{"compound": "α-chromia", "method": "spin-polarised G₀W₀@r²SCAN (with PBE+U's spin-orbit coupling added)", "splitting between majority- and minority-spin CBMs in r²SCAN-based G0W0 with spin-orbit interaction [eV]": 0.00, "r2SCAN+G0W0 band gap with SOC [eV]": 3.44, "E(lowest empty d) − E_CBM (G₀W₀/r²SCAN + SOC) [eV]": 0.00}
{"compound": "double perovskite Sr2CrSbO6", "space_group": "C2/m, monoclinic", "method": "spin-polarised G₀W₀@r²SCAN (with PBEsol+U's spin-orbit coupling added)", "splitting between majority- and minority-spin CBMs in r²SCAN-based G0W0 with spin-orbit interaction [eV]": 0.00, "r2SCAN+G0W0 band gap with SOC [eV]": 3.43, "E(lowest empty d) − E_CBM (G₀W₀/r²SCAN + SOC) [eV]": 0.00}
{"compound": "tavorite lithium iron hydroxyphosphate", "method": "spin-polarised G₀W₀@r²SCAN (with PBEsol+U's spin-orbit coupling added)", "splitting between majority- and minority-spin CBMs in r²SCAN-based G0W0 with spin-orbit interaction [eV]": 0.00, "r2SCAN+G0W0 band gap with SOC [eV]": 4.12, "E(lowest empty d) − E_CBM (G₀W₀/r²SCAN + SOC) [eV]": 0.00}
{"compound": "Cr2SiO4 (chromium(II) orthosilicate)", "space_group": "Fddd, orthorhombic", "method": "spin-polarised G₀W₀@r²SCAN (with PBE+U's spin-orbit coupling added)", "splitting between majority- and minority-spin CBMs in r²SCAN-based G0W0 with spin-orbit interaction [eV]": 0.00, "r2SCAN+G0W0 band gap with SOC [eV]": 3.99, "E(lowest empty d) − E_CBM (G₀W₀/r²SCAN + SOC) [eV]": 0.00}